DFT results

[r2SCAN] UPAs (P4/nmm), (100) surface, 3.8 Å film: electron affinity = 5.15 eV
[HSE06] Ca₂PbBr₆, Se incorporated on the Br sublattice (next to 1 Ca and 2 Pb) in a sheet, 1 out of 18: electron affinity = 6.26 eV
[N12-SX] (101̄0)-oriented 2H-copper aluminum oxide surface (P6₃/mmc, #194), 9.9 Å slab: electron affinity = 2.32 eV
[HISS] (100)-oriented Sn₂Si₅ surface (C2/m, #12), H-terminated 16.4 Å slab: electron affinity = 3.79 eV
[rev-vdW-DF2] Sn₃Se₂S₄ (P1̄, #2), two-dimensional crystal, 2 monolayers: electron affinity = 5.50 eV
[TASK] germanium phosphide (GeP) (P3̄m1, #164), two-dimensional crystal, 2 monolayers: electron affinity = 4.21 eV
[r2SCAN] Cd2ZnS2Te (Imm2), (100) surface, 6.2 Å film (remark: doubtful: the cells may differ in a second way, such as a distortion that only some of them made, so their differences needn't come from the stated change): electron affinity = 3.76 eV
[HSE12] KCaBr3 (R-3), (11-20) surface, 7.6 Å film: electron affinity = 1.96 eV
[HSE06] (100)-oriented K₃H₂F surface (Immm, #71), 9.7 Å slab: electron affinity = 0.65 eV
[optB86b-vdW] Hf₃S₂Se₃Te (Cm, #8), two-dimensional crystal, 2 monolayers: electron affinity = 5.04 eV
[HSE06] (010)-oriented InGa₂BAs₄ surface (Cm, #8), 5.9 Å slab: electron affinity = 4.77 eV
[PBEsol] (010)-oriented KNaTl₂O₂ surface (Cm, #8), 3.5 Å slab: electron affinity = 1.44 eV
[HSE06] Zr₆PS₉Te₂, two-dimensional crystal, pair in the close arrangement: electron affinity = 4.82 eV
[HSE12] HfMo2O8, neutral O vacancy (2-fold site) in a sheet, 33-atom cell (remark: doubtful): electron affinity = 4.95 eV
[LDA] InSbGeTe₄ (R3m, #160), two-dimensional crystal, thickness 1 layer (remark: doubtful): electron affinity = 5.05 eV
[LDA] SiSSe (P2₁/c, #14), two-dimensional crystal, thickness 1 layer: electron affinity = 3.38 eV